Computed values

With HSE06 ΔSCF on r²SCAN+rVV10 geometries, we obtain for a surface Zn atom (bonded to 3 O, and to O of the adsorbate; 1.4 Å below the adsorbate-free surface's top heavy atom) beside the adsorbed product of the step O-GaEt2* + H2O → O-GaEt(OH)* + C2H6 (earlier: GaEt3 binds at O-H and loses Et as C2H6) on hydroxylated w-ZnO(0001) with a bridging OH coverage of 5.6 nm⁻² (at a coverage of 0.92/nm²) (remark: its lab check passed, but had no case like this; the slab has an unscreened polarization field; the slab's own field lowers the top's lines by roughly 0.2 eV against the substrate's; its calibration, in a metal, may not carry over; the product may have lower forms) a core-level Zn 2p3/2 binding energy (from the vacuum level of the adsorbate-free surface, calibrated to one measured line) of 1024.04 eV.
Calculations on gaseous SiF3(NHMe2) (name: (dimethylamine)trifluorosilicon) with ωB97M-V//ωB97X-D3(BJ) (remark: not checked against measurements) yield an adiabatic ionization energy of 4.96 eV.
With one-shot HSE06 on r²SCAN+rVV10 orbitals and geometries, we obtain for I41/amd TiO₂ (anatase) as a freestanding (100) slab 12 cation layers thick (clean surface) (remark: not checked against measurements; these methods wrongly put other TiO2 phases below rutile) an energy relative to the bulk rutile (P42/mnm) phase of 40.2 meV per cation and an energy of the crystal that it was cut from relative to the bulk rutile (P42/mnm) phase of -90.5 meV per cation.
With ωB97X-D3(BJ), we obtain for gaseous PCl2(NEtMe) (name: dichloro(ethylmethylamino)phosphine) a shortest P-Cl distance (center to ligand) of 2.065 Å, a longest P-Cl distance (center to ligand) of 2.088 Å, a P-N distance of 1.652 Å, a Cl-P-Cl angle of 97 degrees, a smallest Cl-P-N angle of 102 degrees and a largest Cl-P-N angle of 103 degrees.
With r²SCAN, we obtain for B19 AuCd (space group Pmma) (geometry optimized at the r²SCAN level, axis convention b < a < c) a ballistic conductance per area (across the (111) plane) of 0.794 ×10¹⁵ S/m².
Calculations on monoclinic ZrO₂, space group P21/c, with Al on 6.25% and Ta on 6.25% of cation sites (polar-phase (001) in-plane lattice, ε∥ = -2%, this phase in its lowest-energy epitaxial orientation, single quasirandom Zr₂₈Al₂Ta₂O₆₄ supercell) with GGA-PBEsol (remark: not checked against measurements) yield a shortest edge of the pseudocubic cell of 4.912 Å, a middle edge of the pseudocubic cell of 5.152 Å and a longest edge of the pseudocubic cell of 5.343 Å.
With rev-vdW-DF2, we obtain for CH₃N(CH₂)CH₂* → CH₃N(CH)CH₂* + H* on Al/Rh-terminated RhAl(110) (remark: this method missed its lab check) an activation barrier from the adsorbed reactant of 0.86 eV.
With HSE, we obtain for Mg migration by the interstitial mechanism in α-Al2O3 (space group R-3c) (path: the lowest for long-range travel, charge +2) (remark: not checked against measurements) a lowest principal value of the saddle's elastic dipole less the ground state's orientation average (positive if it expands the crystal) of 5.9 eV, a middle principal value of the saddle's elastic dipole less the ground state's orientation average (positive if it expands the crystal) of 10.4 eV and a highest principal value of the saddle's elastic dipole less the ground state's orientation average (positive if it expands the crystal) of 31.8 eV.